Simulation summary

formula  case  theory  remark  binding energy per atom relative to isolated adatoms (positive = bound) [eV]  E_form per atom (vs. bulk metal) [eV]  mean adsorption energy per atom relative to free atoms (positive = exothermic) [eV]
Rh_3 on Cl-terminated Si(100)-(2×1), one Cl per dimer atom  most stable isomer identified, with any surface reaction  r²SCAN+rVV10  this method missed its lab check; an atom lies within the surface; it reacts with the surface, and a lower structure may well be missing  0.54  0.29  5.50